Simulation summary

CrLaTeO6 (P-31c, no. 163), (0001) surface, terminated by half a layer of La over 3 O by r2SCAN+U -> surface energy 1.41 J/m2
Cu2SrAs2 (I4/mmm, no. 139), (101) surface, terminated by As over Cu by DFT (r2SCAN) -> surface energy 0.66 J/m2
Sr2LaSbO6 (P21/c), (10-1) surface, ending in O over O and O by DFT (r2SCAN) -> surface energy 1.08 J/m2
calcium tetraboride (CaB4) (P4/mbm, no. 127), (001) surface, terminated by half a layer of Ca over B by DFT (r2SCAN) -> surface energy 2.31 J/m2
double perovskite Ca2NaIO6, (011) surface, terminated by half a layer of Na over O by DFT (r2SCAN) -> surface energy 0.85 J/m2
InLu2 (P6_3/mmc, no. 194), (11-20) surface, terminated by InLu2 over InLu2 by DFT (r2SCAN) -> surface energy 1.04 J/m2
In2MgSc3 (C2/m, no. 12), (310) surface, terminated by In2MgSc3 over In2MgSc3 by DFT (r2SCAN) -> surface energy 1.13 J/m2
ordered La3PTe1.5S0.5 (C2/m, no. 12), (100) surface, terminated by La over PTe, La, La and TeS by r2SCAN+rVV10 -> surface energy 0.75 J/m2
cobalt metastannate (CoSnO3) (R3c, no. 161), (11-20) surface, terminated by O over O and O by r2SCAN+U -> surface energy 1.66 J/m2
Sn10Y11 (I4/mmm, no. 139), (110) surface, terminated by half a layer of Sn over 2 Sn and YSn2 by DFT (r2SCAN) -> surface energy 1.00 J/m2
Sn2Zr (Fddd, no. 70), (001) surface, terminated by Sn2Zr over Sn2Zr by DFT (r2SCAN) -> surface energy 1.31 J/m2
C12H24INaO6 (R-3, no. 148), (11-20) surface, terminated by half a layer of H6C2 over C by r2SCAN+rVV10 -> surface energy 0.22 J/m2
LaAl2Ge2 (P-3m1), (10-10) surface, ending in half a plane of La over AlGe by DFT (r2SCAN) -> surface energy 1.05 J/m2
BiCa4SbO (I4mm, no. 107), (110) surface, terminated by half a layer of Ca over Ca2BiSbO by r2SCAN+rVV10 -> surface energy 0.88 J/m2
RhSc3C4 (Immm, no. 71), (100) surface, terminated by RhSc3C4 over RhSc3C4 by DFT (r2SCAN) -> surface energy 2.20 J/m2
zinc diselenite (ZnSe2O5) (C2/c, no. 15), (110) surface, terminated by Se over O by DFT (r2SCAN) -> surface energy 0.28 J/m2
titanium sesquisulfide (Ti2S3) (R-3, no. 148), (10-10) surface, terminated by Ti2S3 over Ti2S3 by DFT (r2SCAN) -> surface energy 0.86 J/m2
bismuth octaborate (Bi2B8O15) (P-1, no. 2), (001) surface, terminated by O over BiB2O2 by DFT (r2SCAN) -> surface energy 0.54 J/m2
Ir5Co4 (Immm, no. 71), (001) surface, terminated by half a layer of Ir over Co2Ir by DFT (r2SCAN) -> surface energy 2.65 J/m2
RuSr2O5 (Pnma, no. 62), (001) surface, terminated by Sr over O by DFT (r2SCAN) -> surface energy 0.55 J/m2
BaCoSe2O6 (Pnma, no. 62), (101) surface, terminated by Co over O, 2 O and Se by r2SCAN+U -> surface energy 0.43 J/m2
Sb3O4Cl (P2/c, no. 13), (110) surface, terminated by Sb over O by DFT (r2SCAN) -> surface energy 0.24 J/m2
Hg3Sr (P6_3/mmc, no. 194), (10-11) surface, terminated by Hg over Sr by DFT (r2SCAN) -> surface energy 0.59 J/m2
calcium D-gluconate (C12H22CaO14) (C2, no. 5), (001) surface, terminated by H over O by r2SCAN+rVV10 -> surface energy 0.17 J/m2
Ruddlesden-Popper distrontium iridium tetroxide, (101) surface, terminated by O over SrO and Ir by DFT (r2SCAN) -> surface energy 1.17 J/m2
PdMgF6 (R-3, no. 148), (0001) surface, terminated by half a layer of Mg over 3 F by DFT (r2SCAN) -> surface energy 0.68 J/m2
In3Pd5 (Pbam, no. 55), (100) surface, terminated by Pd over In by DFT (r2SCAN) -> surface energy 1.21 J/m2
MoMnSr2O6 (I4/m, no. 87), (100) surface, terminated by half a layer of O over half a layer of O and Sr2MnMoO2 by r2SCAN+U -> surface energy 0.89 J/m2
SnCd2As4 (Pnma, no. 62), (100) surface, terminated by As over Cd2SnAs by r2SCAN+rVV10 -> surface energy 0.59 J/m2
C6H12Cl2GeSe2 (Cmc21), (110) surface, ending in Cl over Cl, Ge, H, CH2, 2 H, H, C, CSe and H by r2SCAN+rVV10 -> surface energy 0.26 J/m2
Ba3BAsS7 (Pnma), (102) surface, ending in 2 S over Ba2S2 by r2SCAN+rVV10 -> surface energy 0.43 J/m2
ThCo2Sn2 (P4/nmm), (100) surface, ending in ThCo2Sn2 over ThCo2Sn2 by DFT (r2SCAN) -> surface energy 1.17 J/m2